DFT results

BaAg2IrF8 (P2/m), neutral F vacancy (2-fold site), 36-atom cell | GGA-PBEsol | density of states within about 0.4 eV of the Fermi level: 0.469 states/eV per atom | spin polarisation near the Fermi level: -31.33 % | net spin moment of the cell: 1.996 μB | largest spin moment on one atom: 0.427 μB
SrY$_{3}$In$_{4}$ (P4/mmm), Y$_{\mathrm{Sr}}$[0] defect, 32-site supercell | GGA-PBEsol | density of states within about 0.4 eV of the Fermi level: 0.613 states/eV per atom
MnAgIn$_{2}$Te$_{4}$ (I$\bar{4}$2m) | optPBE-vdW | density of states within about 0.4 eV of the Fermi level: 0.351 states/eV per atom | spin polarisation near the Fermi level: -54.74 % | largest spin moment on one atom: 3.977 μB
Mo5RuPtAl (Pmm2), Pd substituting for Pt, 1 in 4 | HSE06 hybrid DFT | density of states within about 0.4 eV of the Fermi level: 0.450 states/eV per atom